First-principles data

DD-PBE0 on HSE06 geometries run on wurtzite AlN, point defect K_Al, charge -1, spin 1/2, about Cs symmetry, nucleus: K with 5 N at 2.29 to 3.10 Å, part of the defect, 2.29 Å from the atom with the most spin finished: ³⁹K quadrupole coupling χ = eQV_zz/h = 5.41 MHz, spin-up minus spin-down electron count in the atom's Voronoi cell = 0.049 electrons